Simulation summary

* Pt6InSb (space group P4/mmm): HSE (remark: doubtful: it includes the strain energy of another functional's geometry) E_form -0.46 eV atom⁻¹